Simulation summary

| Crystal | Space group | Functional | Heat of formation [eV/atom] |
|---|---|---|---|
| Pb$_{2}$MgMoO$_{6}$ | R3, no. 146 | DFT (r2SCAN) | -1.98 |